Computed values

baddeleyite (ZrO2), point defect Ba_{Zr}, net spin 1 μB at charge +1 and 0 μB at charge 0
functional: DD-r2SCAN
remark: the same atoms are lower as another defect; from an extrapolated curve; such values missed their lab check
E_rel (q = +1, from the q = 0 geometry): 1.24 eV
Huang–Rhys factor in charge state +1, starting from the geometry of charge state 0: 29